Simulation summary

rhombohedral Cd6S4SeTe [R3], In_Cd (next to 3 S and 1 Se), substitution level 1/12 | rMS-RPBEl | substitution energy 0.87 eV
hexagonal Ti2VC [P6_3/mmc] | PBEsol | theoretical band gap 0.00 eV
Hf3CrAl3Ge2 [P31m], neutral Al vacancy, 27-atom cell, from the pure elements | PBEsol | defect formation energy 2.13 eV
tetragonal Zr3Ti2Zn [P4/mmm] | PET-MAD-S 1.6 (machine-learned potential) | energy of formation -0.06 eV per atom
monoclinic YFeF6 [C2/m], (1 0 0)-oriented surface, 7.9 Å slab | PBEsol | largest spin moment on one atom 3.961 μB
Zr3As2, (001) thin film, ~10 Å thick, outermost Zr replaced by Ta | HLE17 | work function 4.61 eV
Ag6ZnGa [P4/mmm], neutral Zn interstitial, 32-atom cell | PBEsol | density of states within about 0.4 eV of the Fermi level 0.279 states/eV per atom
monoclinic TiMoS4 [Cm], free-standing 2D crystal, thickness of 2 layers | BEEF-vdW | electron affinity 6.37 eV
cubic Mn3V3Si2 [Pn-3m] | PBEsol (remark: doubtful: the cell and its end members may not have kept one structure) | energy of mixing from Mn3Si and V3Si in the Fm-3m structure 72.43 meV/atom
tetragonal HfSe [I4_1md], (1 0 0)-oriented surface, 10.6 Å slab | PBEsol | surface energy 1.55 J/m²
trigonal In3Al5N6P2 [P3m1], neutral V_Al (site 1 of 5), supercell size: 64 atoms | PBEsol | density of states within about 0.4 eV of the Fermi level 0.143 states/eV per atom
tetragonal AgHg2AlTe4 [I-42m] | r²SCAN | hole mass (harmonic mean over directions) 0.133 m_e | shear modulus (Hill average) 15.55 GPa | Young's modulus (Hill average) 41.66 GPa | elastic constant C11 56.83 GPa | elastic constant C12 36.43 GPa | elastic constant C13 37.31 GPa
In2GaAl3Sb6 [Pmm2], Sn substituting for Al (site 1 of 2), 1 in 6 | HSE06 (remark: doubtful: it includes the strain energy of another functional's geometry) | substitution energy 1.16 eV
orthorhombic Ti2VSi2Ge [Cmmm] | PBEsol | volume 14.0 Å³ per atom
trigonal Rb3NaW2O8 [P-3m1] | HSE06 | theoretical widest gap near the Fermi level 6.494 eV | theoretical gap between filled and empty levels 6.494 eV
orthorhombic BaGa2O4 [Ama2], neutral V_Ga, supercell size: 42 atoms | PBEsol | net spin moment of the cell 1 μB | largest spin moment on one atom 0.345 μB
Mg2PdAu8 [C2/m], (110) surface, 11.6 Å film | PBEsol | surface energy 1.36 J/m²
tetragonal Mg2FeRh4Ge [P4/mmm], neutral Rh_Mg (site 1 of 2), supercell size: 32 atoms | r²SCAN | mean outward shift of the defect site's first shell of neighbours 0.003 Å | largest shift of a host atom 0.043 Å
TiSi2-type RuAl2, P_Ru, substitution level 1/8 | HSE06 | substitution energy 5.03 eV
tetragonal V5W2Cr [I4/mmm], (1 0 0)-oriented surface, 4.2 Å slab | r²SCAN | mean distance to the nearest neighbour 2.396 Å | distance between the film's outermost nuclei 2.185 Å | shortest distance between two atoms 2.275 Å
CsCl-type CsH [Pm-3m], (110) surface, 15.8 Å film | PBEsol (remark: doubtful: the cell, or its vacuum, may be too small for this result) | electron affinity 0.70 eV
IrCu3Al6, (11-20) thin film, ~8 Å thick, outermost Al replaced by Co | PBEsol | mean distance to the nearest neighbour 2.370 Å | height between the outermost atoms 6.695 Å | distance from a replaced site to the nearest atom of the rest of the film 2.349 Å
SrRhNiSb2 [P4/nmm] | MACE-MPA-0 (machine-learned potential) (remark: without LO-TO splitting) | top optical phonon 191 cm⁻¹
1T-VS2 [P-3m1] | mBEEF | density of states within about 0.4 eV of the Fermi level 0.533 states/eV per atom | spin polarisation near the Fermi level 82.44 % | largest spin moment on one atom 1.310 μB